Calculated properties

tetragonal ordered Mg0.5Zn0.5S (space group No. 115) | r2SCAN+U, scaled to measurement | E_em(Mn²⁺) from r²SCAN+U: 2.25 eV